r2SCAN meta-GGA run on tetragonal Ba2AgGa [P4/mmm, No. 123] finished: theoretical E_gap = 0.0 eV
HSE06 hybrid DFT run on monoclinic ordered Rb0.2Na0.8Br [C2/m, No. 12] finished: theoretical E_gap = 5.3 eV
r2SCAN+U run on monoclinic KCe2NbO6 [C2/m, No. 12] finished: theoretical E_gap = 1.3 eV
HSE06 hybrid DFT run on rhombohedral ordered GeTe0.75Se0.25 [R3m, No. 160] finished: theoretical E_gap = 0.5 eV